Relaxed structures from a DFT study of the reaction RuO4* → RuO3* + O* on Ru/Si-terminated CsCl-type RuSi(110) precovered with 7.2 CH3 per nm²

They can include metastable forms and reference structures, such as a clean host or a free molecule. Learned potentials proposed many of the starting structures, and made any amorphous part.

A slab (C7H21Ru32Si32), relaxed in rev-vdW-DF2 with the first 32 atoms held:
92
Lattice="10.1525 0 0 -3.3842 9.5719 0 0 0 22.5" pbc="T T F"
Ru 0.846 1.196 6
Si 3.384 1.196 6
Ru 5.922 1.196 6
Si 8.46 1.196 6
Si 0 3.59 6
Ru 2.538 3.59 6
Si 5.076 3.59 6
Ru 7.614 3.59 6
Ru -0.846 5.982 6
Si 1.692 5.982 6
Ru 4.23 5.982 6
Si 6.768 5.982 6
Si -1.692 8.375 6
Ru 0.846 8.375 6
Si 3.384 8.375 6
Ru 5.922 8.375 6
Si 0 0 8.072
Ru 2.538 0 8.072
Si 5.076 0 8.072
Ru 7.614 0 8.072
Ru -0.846 2.393 8.072
Si 1.692 2.393 8.072
Ru 4.23 2.393 8.072
Si 6.768 2.393 8.072
Si -1.692 4.786 8.072
Ru 0.846 4.786 8.072
Si 3.384 4.786 8.072
Ru 5.922 4.786 8.072
Ru -2.538 7.179 8.072
Si 0 7.179 8.072
Ru 2.538 7.179 8.072
Si 5.076 7.179 8.072
Ru 5.914 1.194 9.992
Ru 7.636 3.619 10.027
Ru 0.874 1.18 10.084
Ru 2.533 3.619 10.129
Ru -0.843 5.981 10.114
Ru 5.948 8.341 10.122
Ru 0.791 8.363 10.063
Si 3.442 1.177 10.243
Si 8.424 1.225 10.184
Si -0.018 3.589 10.159
Si 5.112 3.554 10.164
Si 1.673 6.029 10.223
Ru 4.216 5.997 10.168
Si 6.789 5.964 10.193
Si -1.672 8.386 10.243
Si 3.352 8.421 10.179
Ru 7.538 0.084 12.097
Ru 4.378 2.349 12.123
Ru -0.835 2.404 12.096
Ru 5.98 4.667 12.093
Ru 2.497 7.336 12.141
Si 1.697 2.436 12.15
Si 8.413 4.74 12.203
Ru 0.816 4.796 12.223
Si 3.262 4.852 12.221
Ru -2.52 7.139 12.228
Si 0.062 7.302 12.224
Si 6.726 9.57 12.158
Ru 2.496 0.093 12.257
Si 5.189 7.123 12.258
Si 6.855 2.349 12.926
Si 5.036 0.083 12.998
C 4.151 4.263 13.858
C 4.306 7.458 13.968
H 4.113 3.153 14.068
H 5.21 4.581 14.077
H 3.193 7.295 14.093
H 4.51 8.48 14.336
C 2.109 0.436 14.399
C 0.848 4.839 14.415
C 7.542 7.007 14.405
H 1.045 0.596 14.628
H 3.553 4.705 14.675
H 6.986 6.118 14.735
H 4.761 6.759 14.688
H 2.667 1.302 14.778
C 7.05 2.576 14.835
H 1.183 3.883 14.839
H -0.16 5.047 14.798
H 1.517 5.643 14.755
H -1.588 6.937 14.801
H 7.067 7.903 14.825
H -0.94 9.107 14.925
C 1.775 9.475 14.911
H 7.635 3.488 15.033
H 1.259 8.554 15.228
H 7.602 1.726 15.264
H 2.815 9.422 15.259
H 4.679 0.749 15.425
H 6.089 2.66 15.365
